Computed values

Zr3IrRhNiAl3 [P3], neutral Al-on-Zr antisite, 27-atom cell; r²SCAN+SOC; density of states within about 0.4 eV of the Fermi level 0.508 states/eV per atom
Sr5InGe2 [Fmmm], neutral In vacancy, 32-atom cell; HSE06; density of states within about 0.4 eV of the Fermi level 0.490 states/eV per atom
monoclinic InAu [No. 11]; HSE06; density of states within about 0.4 eV of the Fermi level 0.260 states/eV per atom
Hf5NbIn2 [C2/m], Zn substituting for In, 1 in 8; PBEsol (remark: doubtful: it relaxed to a cell whose proportions differ from the given one's by over 8%); density of states within about 0.4 eV of the Fermi level 0.938 states/eV per atom
Zr3AlN [Cmcm]; r2SCAN; density of states within about 0.4 eV of the Fermi level 0.547 states/eV per atom
hexagonal FeMn [No. 187], Al<sub>Fe</sub> center, substituted fraction x = 1/18; r2SCAN; density of states within about 0.4 eV of the Fermi level 1.148 states/eV per atom
orthorhombic PtSbSe [No. 31]; LDA (remark: doubtful: the average over energy may be far from the value at the Fermi level itself, and can even change the other way); density of states within about 0.4 eV of the Fermi level 0.436 states/eV per atom
orthorhombic Pt<sub>3</sub>PdLa<sub>4</sub>P<sub>2</sub>As<sub>2</sub>O<sub>4</sub> [No. 42]; HSE06; density of states within about 0.4 eV of the Fermi level 0.258 states/eV per atom
cubic W<sub>5</sub>V<sub>3</sub> [No. 229], Nb<sub>W</sub> center (next to 6 V and 2 W), substituted fraction x = 1/20; r2SCAN; density of states within about 0.4 eV of the Fermi level 0.701 states/eV per atom
tetragonal PtIr<sub>8</sub> [No. 139]; r²SCAN+D3(BJ); density of states within about 0.4 eV of the Fermi level 0.953 states/eV per atom
tetragonal Au<sub>3</sub>Cr [No. 139], neutral Au<sub>Cr</sub> center, calculated in a cell of 32 atoms; PBEsol; density of states within about 0.4 eV of the Fermi level 0.347 states/eV per atom; spin polarisation near the Fermi level 3.71 %; net spin moment of the cell 4.609 μB; largest spin moment on one atom 3.690 μB
Hf3ZrN2 [C2/m], neutral N vacancy (next to 5 Hf and 1 Zr), 36-atom cell; HSE06; density of states within about 0.4 eV of the Fermi level 0.476 states/eV per atom
hexagonal Rh<sub>6</sub>BaGe<sub>4</sub> [No. 187], neutral B<sub>i</sub> center, calculated in a cell of 33 atoms; r²SCAN+SOC; density of states within about 0.4 eV of the Fermi level 0.365 states/eV per atom
tetragonal In<sub>5</sub>LiPr [No. 123]; r2SCAN; density of states within about 0.4 eV of the Fermi level 0.831 states/eV per atom; spin polarisation near the Fermi level 51.53 %; largest spin moment on one atom 2.350 μB
tetragonal ZnRu<sub>2</sub>V [No. 123], neutral Vac<sub>Zn</sub> center, calculated in a cell of 32 atoms; vdW-DF3-opt2; density of states within about 0.4 eV of the Fermi level 0.799 states/eV per atom
cubic silver arsenate [No. 218], Ta<sub>As</sub> center, with 25% tantalum; HSE06; density of states within about 0.4 eV of the Fermi level 0.001 states/eV per atom
tetragonal Ga<sub>4</sub>CoIr<sub>3</sub>Y<sub>2</sub> [No. 115], neutral V<sub>Ir</sub> center (4-fold site), calculated in a cell of 30 atoms; HSE06; density of states within about 0.4 eV of the Fermi level 0.409 states/eV per atom
Zr3TaC2N2 [R-3m]; LDA; density of states within about 0.4 eV of the Fermi level 0.302 states/eV per atom
tetragonal RhIr [No. 123], neutral V<sub>Rh</sub> center, calculated in a cell of 32 atoms; PBEsol; density of states within about 0.4 eV of the Fermi level 1.171 states/eV per atom
trigonal SnVS<sub>2</sub>Se<sub>2</sub> [No. 164], Sb<sub>Sn</sub> center, substituted fraction x = 1/4; r2SCAN; density of states within about 0.4 eV of the Fermi level 0.398 states/eV per atom; spin polarisation near the Fermi level 66.07 %; net spin moment of the cell 4.427 μB; largest spin moment on one atom 1.411 μB
Pb2FeNbO6 [I4/mmm], Bi substituting for Pb, 1 in 6; r2SCAN (remark: not the ground state); density of states within about 0.4 eV of the Fermi level 0.179 states/eV per atom; spin polarisation near the Fermi level -98.40 %; net spin moment of the cell 14 μB; largest spin moment on one atom 3.954 μB
tetragonal Al<sub>2</sub>Co<sub>9</sub>Nb [No. 123], neutral N<sub>i</sub> center, calculated in a cell of 48 atoms; PBEsol; density of states within about 0.4 eV of the Fermi level 1.219 states/eV per atom; spin polarisation near the Fermi level -50.18 %; net spin moment of the cell 32.01 μB; largest spin moment on one atom 1.482 μB
cubic ZnCa<sub>3</sub>N [No. 221], O<sub>N</sub> center, substituted fraction x = 1/8; PBEsol (remark: doubtful); density of states within about 0.4 eV of the Fermi level 0.671 states/eV per atom
La2Ir4Sn3Sb [P-4m2], neutral Sn vacancy (4-fold site), 30-atom cell; HSE06; density of states within about 0.4 eV of the Fermi level 0.402 states/eV per atom
cubic CoFe<sub>7</sub> [No. 225]; AM05; density of states within about 0.4 eV of the Fermi level 1.714 states/eV per atom; largest spin moment on one atom 0.000 μB
LaIr4Zn8 [C2/m]; PBEsol; density of states within about 0.4 eV of the Fermi level 0.431 states/eV per atom
rhombohedral VMgF<sub>6</sub> [No. 148], neutral vanadium on the magnesium site, calculated in a cell of 32 atoms; optB88-vdW; density of states within about 0.4 eV of the Fermi level 0.475 states/eV per atom; spin polarisation near the Fermi level 99.97 %; net spin moment of the cell 7 μB; largest spin moment on one atom 1.714 μB
Ag6CuPt7 [Amm2]; PBEsol (remark: doubtful); density of states within about 0.4 eV of the Fermi level 0.720 states/eV per atom
hexagonal Ni<sub>6</sub>LaSi<sub>4</sub> [No. 187], In<sub>Si</sub> center (9-fold site), substituted fraction x = 1/12; TM; density of states within about 0.4 eV of the Fermi level 0.576 states/eV per atom
trigonal ordered HfSe<sub>1.5</sub>Te<sub>0.5</sub> [No. 156], neutral Te<sub>Se</sub> center (site 6 of 6), calculated in a cell of 36 atoms; r²SCAN+D3(BJ); density of states within about 0.4 eV of the Fermi level 0.172 states/eV per atom
Ge2BiInTe5 [P3m1]; r²SCAN+rVV10; density of states within about 0.4 eV of the Fermi level 0.274 states/eV per atom
Mg2Rh5B2Ge [P4/mbm], Al substituting for Ge, 1 in 4; optB88-vdW; density of states within about 0.4 eV of the Fermi level 0.242 states/eV per atom